an SnS-type monolayer of SnSiSeTe (Si and Te above, Sn and Se below), uniform polarization reversal at fixed lattice by HSE06 on r²SCAN+rVV10 geometries (remark: not checked against measurements; not at this method's own saddle) → switching barrier 137.74 meV per 4-atom cell